Computed values

crystal, symmetry, system, functional, median vg of heat-carrying phonons along the κ_max direction [km s⁻¹], median lifetime of phonons carrying heat along the best-conducting direction [ps]
SnGeTe3, "P-31m, #162", at 600 K, r2SCAN+rVV10, 1.1, 7.3